Q: What does DFT (r2SCAN) give for BaPdGe3 (space group I4mm) (-2% uniaxial strain along [110])?
A: The mean transverse strain is 0.610 %.